r2SCAN meta-GGA predicts that AlCu$_4$Mg in F$\bar{4}$3m has a Cu 3d partial density of states at the Fermi level per eV per Cu atom of 0.14 and an Al 3p partial density of states at the Fermi level per eV per Al atom of 1.04.
r2SCAN meta-GGA gives As$_4$Pt$_4$Sr$_3$ in Pmmm an electronic density of states N(E$_F$) with SO coupling of 0.40 per eV per atom.